Task: estimate the r2SCAN result for an H that isn't a hydroxyl's at an O vacancy holding one H (charge 0; with one electron trapped on metals) in amorphous InGaO_x (In/Ga = 1/5) (remark: not checked against measurements; a learned potential made the glass; such forms are almost never the stable ones; some sites may ionize in a larger cell; some sites aren't minima in HSE06; some sites have a separate and much higher structure than the next lower charge's).
Answer: average isotropic ¹H hyperfine coupling constant over 25 sites 48 MHz, ¹H hyperfine Fermi contact term (minimum over 25 sites) 3.0 MHz, maximum isotropic ¹H hyperfine coupling constant over 25 sites 285 MHz, standard deviation (1σ) of the ¹H isotropic hyperfine coupling constant over 25 sites 66 MHz, isotropic ¹H hfcc, average of the 6 sites where it's bound to 1 Ga 46 MHz and isotropic ¹H hfcc, average of the 9 sites where it's bound to 2 Ga 29 MHz

Task: estimate the LAK on r2SCAN geometries result for an H atom (neighbours Zn at 1.80 Å (which has 3 O), In at 1.87 Å (5 O), In at 2.38 Å (4 O); nearest O at 2.63 and 2.75 Å) at an O vacancy holding one H (charge 0; as H on metal; the missing O was bonded to 3 In and 1 Zn; nearest metals Zn at 1.9 Å, In at 2.0 Å, In at 2.3 Å, In at 2.6 Å and Zn at 3.7 Å) in a-InGaZnO (In:Ga:Zn = 1:1:2) (remark: not checked against measurements; a learned potential made the glass; it may ionize in a larger cell; this form is never the stable one in HSE06).
Answer: ¹H isotropic hyperfine parameter a 57.1 MHz, smallest-magnitude principal value of the ¹H hyperfine tensor 48.9 MHz, ¹H hyperfine interaction along the principal axis of second-strongest coupling 50.0 MHz and largest-magnitude principal value of the ¹H hyperfine tensor 72.5 MHz